Task: estimate the BEEF-vdW on rev-vdW-DF2 geometries result for an ordered monolayer of the phosphonic acid C18H39O3P (R-PO(OH)2 → RPO3H* + ½ H2, R = octadecyl) on pristine Au(111) (4.58 molecules per nm², 1 per cell) (remark: this kind of calculation missed its lab check; such changes were mostly too negative; without the herringbone reconstruction).
Answer: change in work function on coating -0.90 eV